crystal; space group; system; method; formation energy [eV/atom]
Bi4MgNb2O12; Fmm2; -; DFT-r2SCAN; -2.09
tetragonal AgGaGeS4; I-4; -; r²SCAN+rVV10; -0.53
antifluorite Rb2Te; Fm-3m; -; DFT-r2SCAN; -1.21
La4BiO4(SO4)(OH)S2; P21/c; -; DFT-r2SCAN; -2.63
cotunnite-type BaBrCl; -; -; r²SCAN+rVV10; -2.83
hexagonal TaNbB4; P6/mmm; -; DFT-r2SCAN; -0.72
K2CaTiO4; I-4; -; DFT-r2SCAN; -2.73
tetragonal RbTl2F3; P4/mmm; -; DFT-r2SCAN; -2.12
triclinic SrSbBr2F5; P-1; -; r²SCAN+rVV10; -2.49
monoclinic KNaCeTeO6; C2; no spin; r²SCAN+rVV10; -2.12
tetragonal YPd5P; P4/mmm; -; DFT-PBEsol; -0.79
monoclinic BaCaNb4O8; P2/c; no spin; DFT-r2SCAN; -2.87
tetragonal SrCuN; P42/mmc; -; DFT-r2SCAN; -0.52
Hf2SeS; P-6m2; -; DFT-r2SCAN; -1.50
Pb6(Te2O6)(TeO3)2Br4; C2/m; -; r²SCAN+rVV10; -1.27
monoclinic ZnBeGe2N4; Pc; -; r²SCAN+rVV10; -0.59
cubic OsRhIr6; Fm-3m; -; DFT-r2SCAN; 0.00
BaAg2SnAs; I4mm; -; r²SCAN+rVV10; -0.53
hexagonal Ba5Al5Pb; P-6m2; -; DFT-r2SCAN; -0.44
tetragonal Nb3Bi2; I4/mmm; -; DFT-r2SCAN; -0.07
Re3BeAlSi4; Imm2; -; DFT-r2SCAN; -0.43
orthorhombic Sr2Pd2N; Pmmm; -; DFT-r2SCAN; -0.56
monoclinic ScSbO4; P2/c; -; DFT-r2SCAN; -2.56
orthorhombic La2Th; Immm; -; DFT-r2SCAN; 0.05